Simulation summary

[HSE06] dolomite-type BaSn(BO3)2: calculated direct band gap = 6.02 eV, calculated electronic band gap E_g with SOC included = 5.73 eV, theoretical density = 4.81 g/cm3, energy relative to the most stable decomposition products = -17 meV atom⁻¹
[r²SCANh] CuAlSeS (I2_12_12_1, no. 24): calculated direct band gap = 2.57 eV, calculated electronic band gap E_g with SOC included = 2.56 eV, theoretical density = 4.20 g/cm3, energy relative to the most stable decomposition products = 9 meV atom⁻¹